Computed values

- CaYZn2 (P4/mmm): r2SCAN meta-GGA formation energy from the elements -0.32 eV atom⁻¹
- Ag₃IrCl₈ (C222): r2SCAN+rVV10 formation energy from the elements -0.67 eV atom⁻¹
- CoRuIr (Imm2): r2SCAN meta-GGA formation energy from the elements 0.08 eV atom⁻¹
- C₁₀H₁₄INO₃ (P1̄): r2SCAN+rVV10 formation energy from the elements -0.29 eV atom⁻¹
- BaCaZn₂ (Amm2): r2SCAN meta-GGA formation energy from the elements -0.18 eV atom⁻¹
- Rb₂CoPu₃O₁₂ (R3̄m): r2SCAN meta-GGA formation energy from the elements -2.29 eV atom⁻¹
- TlGaMo2O8 (P-3m1): r2SCAN meta-GGA formation energy from the elements -1.98 eV atom⁻¹
- BaAcO₂Br (I4mm): r2SCAN+rVV10 formation energy from the elements -3.17 eV atom⁻¹
- FeAl₂B₂ (P4/mbm): r2SCAN meta-GGA formation energy from the elements -0.13 eV atom⁻¹
- C₅NCl₅ (Pc): r2SCAN+rVV10 formation energy from the elements -0.11 eV atom⁻¹
- ZnGa₂Al₄ (P2₁/m): r2SCAN meta-GGA formation energy from the elements 0.12 eV atom⁻¹
- Ca₂FeO₄ (I4₁/acd): r2SCAN+U formation energy from the elements -2.53 eV atom⁻¹
- Cs₂BaZnF₆ (Fm3̄m): r2SCAN meta-GGA formation energy from the elements -3.20 eV atom⁻¹
- V5O12 (C2): r2SCAN+U formation energy from the elements -2.22 eV atom⁻¹
- MnNi₄In (F4̄3m): r2SCAN meta-GGA formation energy from the elements -0.13 eV atom⁻¹
- AuInGa (P4/nmm): r2SCAN meta-GGA formation energy from the elements -0.25 eV atom⁻¹